First-principles data

We ran DFT-r2SCAN on Mo substituting for Ni at the (101) twin boundary in MnP-type NiSi (0.99 solute atoms per nm²) (remark: a lower structure may exist) and found that its shortest Mo-Si contact is 2.37 Å, its shortest Mo-Ni contact is 2.75 Å, its Bader charge q_B of the Mo impurity is 0.46 e and its expansion normal to the boundary relative to the clean boundary is 0.11 Å.